Computed values

TASK predicts that extra O atom at an interstitial site near the amorphous Al₂O₃/amorphous InGaZn₄O₇ interface (amorphous Al₂O₃ layer, 0.3 Å away from interface 2, bonded to 3 aluminum atom(s) when the charge is 0 and 3 when it is -2) (remark: one site in one model; the defect moves or rebonds away from this site; not converged with the cell's size; the same calculation in HSE06 missed its lab check) has a (0/-2) charge transition level above the VBM of amorphous InGaZn₄O₇ of 0.55 eV.
HSE06 on r2SCAN geometries predicts that an O atom (bonded to 3 In at 2.05 to 2.15 Å) in amorphous ternary oxide containing indium and gallium in a mole ratio of 3 to 1 (undefected host, quenched structure no. 7) (remark: such values missed their lab check; a learned potential made the glass) has a nuclear quadrupole coupling constant C_Q of ¹⁷O of 4.62 MHz.
r2SCAN on r2SCAN+rVV10 geometries gives a C atom (in C14H18Ru; bonded to 3 C and Ru) of reacted Ru(EtCp)2 (rearranged) on clean (0001) surface of ruthenium (at a coverage of 0.99/nm²) (remark: other products may be lower; a charge-transfer final state, so the main line may lie higher) a Bader atomic charge q(C) in the core-hole final state, hole charge counted of -1.21 e and a gain in QTAIM electron population of the adsorbate due to the core hole (exaggerates the charge transfer) of 0.85.
r2SCAN gives HfN (#225) (stretched along [110], otherwise unconstrained) (remark: past the first instability in r2SCAN) a σ_true at 20% tensile strain of 44.8 GPa, a σ_true at 22.5% tensile strain of 46.3 GPa, a σ_true at 25% tensile strain of 46.5 GPa, a σ_true at 27.5% tensile strain of 47.0 GPa, a σ_true at 30% tensile strain of 47.5 GPa and a σ_true at 32.5% tensile strain of 47.8 GPa.
LAK on r2SCAN geometries gives an H atom (neighbours Ga at 1.58 Å (which has 4 O), Zn at 1.90 Å (3 O); nearest O at 2.49 and 2.65 Å) at interstitial H (charge -1; as H on metal; nearest metals Ga at 1.6 Å, Zn at 1.9 Å, Ga at 3.0 Å, Ga at 3.3 Å and Ga at 3.6 Å) in amorphous ternary oxide containing gallium and zinc in a mole ratio of 2 to 1 (remark: such values missed their lab check, which had only other elements; a learned potential made the glass; usually not the lowest form at this charge; includes a lasting rearrangement of the glass) a ²H quadrupole coupling constant C_Q of 0.067 MHz and an EFG asymmetry parameter η of 0.42.
r2SCAN predicts that an In atom (bonded to 5 O; 3.87 Å from the defect) at two interstitial H from a split H2 (charge 0; as one H on metal and a hydroxyl; the metals nearest to either H are Zn at 1.6 Å, Zn at 1.7 Å, In at 2.6 Å, Zn at 2.6 Å and In at 2.6 Å) in amorphous ternary oxide containing indium and zinc in a mole ratio of 2 to 1 (remark: such values missed their lab check, which had only other elements; a learned potential made the glass) has a C_Q (e²qQ/h) of ¹¹⁵In of -205 MHz and an EFG asymmetry parameter η of 0.40.
PBEsol gives the band of the Si-Cl stretch of Cl bonded to Si (2 modes per cell) at the reacting site after the step SiH2Cl2(g) → SiH2Cl* + Cl* (at two neighbouring top atoms (bare Si and bare Si)) on Si(111) surface with all other sites capped by H (in-plane cell area of 1.2 nm²) (remark: the product may have lower forms) a bond length averaged over the stretching bonds of 2.079 Å.
RPBE//rev-vdW-DF2 predicts that the reaction SiI2OC(CH3)(CHC(CH3)(O))* → SiIOC(CH3)(CHC(CH3)(O))* + I* on Co/Si-terminated CoSi2(110) (remark: not checked against measurements) has a ΔE of reaction with adsorbates at infinite separation of -0.22 eV.
PBEsol on HSE06 geometries gives the Ti_Si–Cl_C pair in 4H-SiC (4H polytype, charge +1, spin 1, on the quasi-cubic site of C and the quasi-cubic site of Si, about Cs symmetry, nucleus: Si with 4 C at 1.87 to 1.90 Å, 4.8 Å from the atom with the most spin, mean of 2 alike) (remark: the ground state is unsure; the isotropic part lacks core polarization) a ²⁹Si a_iso of -17.3 MHz and a ²⁹Si anisotropic HFCC A_aniso (A∥ = A_iso + 2A_aniso) of -0.72 MHz.
LAK on r2SCAN geometries gives an In atom (bonded to 5 O and 1 H; to 6 O without the defect; 2.00 Å from the defect) at an O vacancy with one H 2.7 Å away (charge -1; as H on metal; the missing O was bonded to 1 In and 2 Ga; the metals nearest to the vacant site are Ga at 0.8 Å, In at 2.3 Å, Ga at 2.8 Å, Ga at 3.2 Å and Ga at 3.5 Å) in amorphous In-Ga oxide (In:Ga = 1:2) (remark: such values missed their lab check, which had only other elements; a learned potential made the glass; metals trap two of the electrons, and in HSE06 such forms are almost never as stable as charge +1; the sign means little, as η is near 1) a C_Q (e²qQ/h) of ¹¹⁵In of -115 MHz.
r2SCAN predicts that a Si dangling bond (backed by two O and one Si) with added Br near the interface of SiO2 on Si(001) (model 2) (0.9 Å into the amorphous SiO2 from interface 1) (remark: one site in one model; a nearby site is lower; a lower state of another sort isn't counted; the site was built around H, so may be tight; a lower structure may be missing; its depth differs with its charge; not checked against measurements) has a Br binding energy at fixed charge state q = 0 (free-atom reference, positive = bound) of 3.75 eV.
harmonic transition-state theory on rev-vdW-DF2 predicts that the reaction Rh(cyclo[CH2CHCHCHCHCH])(EtCp)* → Rh(EtCp)* + cyclo[CH2CHCHCHCHCH]* on Rh(111) (remark: this method missed its lab check on barriers; an adsorbate's ring lies on the surface, and has nearly left its metal; an earlier saddle may be higher) has a log10 of the forward rate constant in s⁻¹ at 200 °C of 6.2, a log10 of the forward rate constant in s⁻¹ at 300 °C of 7.4 and a log10 of the forward rate constant in s⁻¹ at 400 °C of 8.2.